DFT results

Q: What does PBE give for tetragonal CdTi2 (I4/mmm, No. 139) (remark: without LO-TO splitting)?
A: The highest-frequency Γ mode without LO–TO splitting is 268 cm^-1.